aq. reaction producing Si(OH)$_{2}$(ONH$_{2}$)(SiH$_{3}$) + SiH$_{4}$ from NH$_{2}$OH + Si(OH)$_{2}$(SiH$_{3}$)$_{2}$, purely implicit solvation in pure water, undissociated molecules at 1 M
functional: LC-ωPBE-D3(BJ)/SMD//B3LYP-D4
remark: checked against only a few measurements
change in Gibbs energy on reaction at 25 °C: -100.3 kJ mol⁻¹

Cu (space group Fm$\bar{3}$m), Mn_Cu-N_i pair, supercell of 108 sites, pair distance 1.85 Å, 4 shared host neighbours, N with 5 neighbouring Cu
functional: DFT (r2SCAN)
Mn site moment, m(Mn): 3.52 Bohr magnetons
N site moment, m(N): 0.08 Bohr magnetons

adlayer of Cp on Si-terminated TiSi(210) (axes b < c < a), surface cell area 0.97 nm²
functional: r2SCAN+rVV10//rev-vdW-DF2
remark: not checked against measurements
ΔE$_{f}$ per adsorbate at 1.0 nm^-2 vs. CH$_{4}$(g) and H$_{2}$(g), mean: 5.38 eV

alpha-Al$_{2}$O$_{3}$, substitutional Cr impurity at the Al site (Cr$_{Al}$), lowest formation energy configuration for each q
functional: DD-r2SCAN
remark: not checked against measurements
transition level ε(0/1-) measured from the VBM: 7.05 eV
pressure coefficient of ε(0/-1) − E$_{V}$: 28 meV/GPa
∂(E$_{CBM}$ − ε(0/-1))/∂P: 22 meV/GPa

TiSi$_{2}$(001) (Strukturbericht C54, clean surface), Si atom (bonded to 2 N and 2 C) of intact adsorbed SiMe2(NMe2)2, adsorbed at an areal density of 0.64/nm²
functional: PBEsol ΔSCF on r2SCAN+rVV10 geometries
remark: its lab check passed, but had no case like this; the thin slab distorts; the surface is metastable, as it has a lower form; the hole is probably overscreened in this small cell
Si 2p3/2 core-level binding energy (CLBE, Fermi-level reference, aligned to one measured peak): 102.03 eV
ΔBE(Si 2p3/2) vs. the substrate peak: 2.87 eV

HfO$_{2}$ (space group Pca2$_{1}$), substitutional Li impurity at the Hf site (Li$_{Hf}$)
functional: r2SCAN with HSE06 band edges
maximum stable charge state, q$_{max}$: 1 e
lowest thermodynamically stable charge state: -3 e

an isolated pair of neutral Zn and Xe atoms, lowest electronic state found, relative to the separate atoms
functional: scalar-relativistic CCSD(T)
remark: not checked against measurements
pair potential V(r) at r = 1 Å: 179.6 eV
pair potential V(r) at r = 1.1 Å: 115.3 eV
pair potential V(r) at r = 1.2 Å: 76.32 eV
pair potential V(r) at r = 1.3 Å: 51.74 eV
pair potential V(r) at r = 1.4 Å: 35.70 eV
pair potential V(r) at r = 1.5 Å: 24.95 eV

(Mg, V)-codoped w-AlN with Mg on 25% and V on 12.5% of cation sites, fully relaxed, single Al$_{30}$Mg$_{12}$V$_{6}$N$_{48}$ SQS
functional: hybrid DFT (HSE06)
c-axis longitudinal speed of sound under open-circuit conditions: 9.16 km s⁻¹

ZrF$_{4}$ in its bulk form (space group C2/c), etch reaction ZrF4(s) + 4 HBr(g) → ZrBr4(g) + 4 HF(g)
functional: ωB97M-V//r2SCAN+rVV10
remark: only r2SCAN+rVV10 has a lab check's verdict
overall reaction energy per removed atom: 3.47 eV

gas-phase dissociation toluene → Ph + CH3
functional: CCSD(T)//ωB97X-D3(BJ)
remark: not checked against measurements
bond cleavage energy at 0 K: 4.38 eV

B19 WIr (space group Pmma)
functional: LAK
remark: not checked against measurements
Sharvin conductance per unit area through the (001) plane: 0.761 ×10¹⁵ S/m²
Sharvin conductance per unit area through the (100) plane: 0.976 ×10¹⁵ S/m²
Sharvin conductance per unit area through the (010) plane: 0.955 ×10¹⁵ S/m²
Sharvin conductance per unit area through the (110) plane: 1.01 ×10¹⁵ S/m²
Sharvin conductance per unit area through the (101) plane: 0.920 ×10¹⁵ S/m²
Sharvin conductance per unit area through the (011) plane: 0.950 ×10¹⁵ S/m²

O vacancy in a stack of orthorhombic Hf0.5Zr0.5O2 between TiN(111) electrodes, 1.1 Å from the outermost electrode layer at interface 1, site with 3 Ti + 1 Zr nearest neighbours, areal density 6.3×10¹³ cm⁻²
functional: DFT (r2SCAN)
remark: one site in one model; not checked against measurements
formation energy with the electron reservoir at the electrode Fermi level and O$_{2}$ molecules as the atomic reservoir: 5.72 eV
oxygen scavenging energy of this site, with the O ending as an interstitial in the electrode interior (negative = favorable): 6.87 eV
gettering energy of this site's O at pre-existing N vacancies in the electrode (negative = favorable): 0.86 eV
energy change on moving this site's O atom to the closer interface (negative if energetically favorable): -0.12 eV

N-decorated interface (11.3 N/nm²) between two (110)-oriented C11b MoSi$_{2}$ crystals, lower layer first, close-packed rows parallel
functional: DFT (r2SCAN)
remark: an idealized interface; a lower structure may exist
areal Bader charge density of the N: -23.9 e/nm²

amorphous Si3N4 with 4.3 NH2 and 4.3 NH per nm², Co(CO)3(NO) adsorbed, 1.16 nm² cell, gas at 10 Pa
functional: transition-state theory on optB88-vdW//r2SCAN+rVV10
remark: not checked against measurements; one patch of a glass that a learned potential made; the reference surface relaxed to a lower form; the slab has a lower form
log10(equilibrium coverage) of the molecularly adsorbed species at 250 °C, as a fraction of sites and with reactions neglected: -7.8

gaseous IrMeF⁻, singlet, rearranged, anion of: fluoro(methyl)iridium
functional: ωB97X-D3(BJ)
remark: a ground state's spin is unsure
ZPE correction: 0.881 eV
lowest harmonic frequency: 74 cm^-1
highest normal-mode frequency (harmonic): 2976 cm^-1

Al-terminated θ-CuAl2(110) / 4 atomic planes of rock-salt TiN(001) / Al-terminated θ-CuAl2(110) junction, layers given from bottom to top, coincidence supercell of 5:12:5 surface cells, strain ≤ 2.8%, close-packed directions rotated by 16° then 16° from one crystal to the next
functional: DFT (r2SCAN)
remark: an idealized interface; a lower structure may exist
perpendicular distance from the topmost atomic plane of the lower CuAl$_{2}$ to the lowest atomic plane of TiN: 2.07 Å
shortest Al–N interatomic distance at the lower CuAl$_{2}$/TiN interface: 1.89 Å
shortest Al–Ti interatomic distance at the lower CuAl$_{2}$/TiN interface: 2.74 Å
shortest Cu–N interatomic distance at the lower CuAl$_{2}$/TiN interface: 1.95 Å
shortest Cu–Ti interatomic distance at the lower CuAl$_{2}$/TiN interface: 2.59 Å

the aqueous cleavage of the P-O bond of PO(OH)2-OSi(OH)3 (a cluster model of phosphosilicate glass) by F⁻, 3 further explicit waters, etchant at 1 mol/L, associative path
functional: PBE0-D3(BJ)/SMD//B3LYP-D4
remark: this method missed its lab check; the change with temperature is unreliable
log10 of the Eyring rate constant per bond (s⁻¹) at 80 °C and 1 M etchant: -4.6

isolated neutral Ne–Zn atom pair, lowest-energy state found, with respect to the isolated atoms
functional: scalar-relativistic r2SCAN
remark: not checked against measurements
pair potential V(r) at r = 1.6 Å: 3.374 eV
pair potential V(r) at r = 1.8 Å: 1.684 eV
pair potential V(r) at r = 2 Å: 0.892 eV
pair potential V(r) at r = 2.2 Å: 0.485 eV
pair potential V(r) at r = 2.4 Å: 0.263 eV
pair potential V(r) at r = 2.6 Å: 0.140 eV

the aqueous equilibrium [Sn(OH)4(H2O)2] + C3H4O4 ⇌ [Sn(C3H2O4)(OH)2(H2O)2] + 2 H2O, ligand, in any protonation state: malonate
functional: ωB97M-V/SMD//B3LYP-D4 with 12 explicit outer waters plus a DLPNO-CCSD(T) correction found without them
remark: not checked against measurements, and ωB97M-V/SMD's mean absolute error on binding constants is 1.8 log units
log10(K$_{eq}$) at T = 25 °C: 6.8

CuAl2 (space group I4/mcm), randomly placed interstitial C atoms, 2.9 per 100 lattice sites
functional: r2SCAN on PBEsol geometries
Fermi-level DOS per atom: 0.30 states/(eV atom)

C (space group Fd-3m), Ir on C's site, in its lowest form at each charge
functional: hybrid DFT (HSE06)
relaxation volume in charge state +1 with the Fermi level at the valence band maximum: 13.1 Å3
relaxation volume ΔV$_{rel}$ of the +1 charge state, Fermi energy at the conduction band edge: 14.0 Å3
formation energy shift per percent of tensile biaxial (001) strain, q = +1, at E$_{F}$ = E$_{V}$: -677 meV/%
formation energy change per unit tensile strain under [110] uniaxial stress, q = +1, E$_{F}$ at the valence band maximum: -335 meV/%

amorphous In-Ga-Zn oxide (In:Ga:Zn = 2:3:1), In atom (bonded to 6 O; 3.89 Å from the defect) at an O vacancy (charge 0; the missing O was bonded to 1 In and 2 Ga; nearest metals Ga at 1.5 Å, Ga at 1.5 Å, In at 2.3 Å, Ga at 2.7 Å and Ga at 3.5 Å)
functional: LAK on r2SCAN geometries
remark: such values missed their lab check, which had only other elements; a learned potential made the glass
C_Q (e²qQ/h) of ¹¹⁵In: 306 MHz

Bi-doped Si$_{3}$Ge (P-4m2, 2.08% of Si sites substituted, 7.5×10²⁰ cm⁻³), ordered alloy, periodic array of neutral dopants, site beside 2 Si and 2 Ge, at the undoped r2SCAN lattice, a competing form, moved to the site beside 4 Si, site symmetry -42m
functional: DFT (r2SCAN)
remark: not checked against measurements
energy relative to the preferred form with site symmetry mm2: 0.14 eV
mean nearest-neighbour distance of bismuth: 2.632 Å
distance of Bi from the ideal lattice position: 0.00 Å

the gas-phase reaction NbF5(SMe2) → NbF5 + Me2S
functional: a collision-limit estimate on ωB97M(2)//PBE0-D3(BJ)
remark: not checked against measurements
upper bound on log10(k∞/s⁻¹) at 200 °C: 8.0
upper bound on log10(k∞/s⁻¹) at 300 °C: 9.7
upper bound on log10(k∞/s⁻¹) at 400 °C: 10.9

vapor-phase conversion of TiI4 and Si2H6 into TiHI3 and SiH3SiH2I by exchange of ligands
functional: PBE0-D3(BJ)//ωB97X-D3(BJ)
remark: not checked against measurements
ΔH$_{r}$(T = 298 K): 93.3 kJ mol⁻¹

ferroelectric LiTaO3 (space group R3c), La on Ta's site
functional: hybrid DFT (HSE06)
remark: a further charge may be stable
maximum stable charge state, q$_{max}$: 4 e
lowest thermodynamically stable charge state: -2 e

diamond cubic Si (space group Fd-3m), interstitial Zn, in its lowest form at each charge
functional: DD-r2SCAN
transition level ε(2+/1+) measured from the VBM: 0.23 eV
pressure coefficient of ε(+2/+1) − E$_{V}$: -1 meV/GPa
∂(E$_{CBM}$ − ε(+2/+1))/∂P: -16 meV/GPa

isolated neutral Br–Lu atom pair, spin treatment: unrestricted, state: lowest found
functional: scalar-relativistic r2SCAN
twice the total spin projection (2S_z) at 0.8 Å: 0.00
twice the total spin projection (2S_z) at 0.9 Å: 2
twice the total spin projection (2S_z) at 1.3 Å: 2
twice the total spin projection (2S_z) at 1.4 Å: 0.00
twice the total spin projection (2S_z) at 1.5 Å: 0.00
twice the total spin projection (2S_z) at 1.6 Å: 0.00

single interstitial Cu atom in a-Zr$_{2}$Al$_{2}$O$_{7}$, charge state +2, ground-state site in each structural model, averaged over models
functional: DFT (r2SCAN)
remark: this method missed its lab check; a learned potential made the glass
distance from Cu to its nearest neighbor: 1.89 Å

single Sb atom on freestanding 1H-MoSe$_{2}$ monolayer with one Se vacancy in the top Se layer
functional: rev-vdW-DF2 on r2SCAN+rVV10 geometries
remark: the same calculation in r2SCAN+rVV10 missed its lab check
maximum binding energy over all sites, relative to the free atom (positive = bound): 3.58 eV
saddle-point energy for passing through, measured from the free-atom limit: 2.93 eV
most favourable site energy, adatom on the perfect sheet taken as zero: -3.23 eV
ΔE$_{TS}$ for passing through the sheet (ref. adatom on pristine sheet): 3.28 eV

AlN (space group P6$_{3}$mc), S solute atom at an N lattice site near the I1 SF on (0001), q = +1
functional: DFT (r2SCAN)
remark: not checked against measurements
dopant segregation energy at the site closest to the fault plane, taken from the side of the polar fault with the lower dopant energy, negative values meaning segregation is favored: 0.016 eV
dopant segregation energy at the most favorable site near the fault, taken from the side of the polar fault with the lower dopant energy, negative values meaning segregation is favored: -0.029 eV

gaseous SiMe2(OtBu)⁺, singlet, cation of: (tert-butoxo)dimethylsilicon
functional: ωB97X-D3(BJ)
Si–C interatomic distance (central atom to ligand): 1.820 Å
d(Si–O): 1.564 Å
bond angle ∠(C–Si–C): 121 °
C-Si-O bond angle (min.): 116 °
maximum C–Si–O valence angle: 123 °